bare NiSi(010), in the setting Pnma, whose b is the shortest axis, surface Ni atom (bonded to H and 5 Si, and to Si of the adsorbate; 0.2 Å above the adsorbate-free surface's top heavy atom) beside intact adsorbed SiH3(NiPr2), coverage 0.89 per nm²
functional: r²SCAN ΔSCF on r²SCAN+rVV10 geometries
remark: its lab check passed, but had no case like this; the thin slab distorts; the surface is metastable, as it has a lower form
EB(Ni 2p3/2) − EB(substrate Ni 2p3/2): -0.49 eV
initial-state term of ΔEB(Ni 2p3/2) relative to the substrate line: -0.29 eV
final-state term of ΔEB(Ni 2p3/2) relative to the substrate peak: -0.20 eV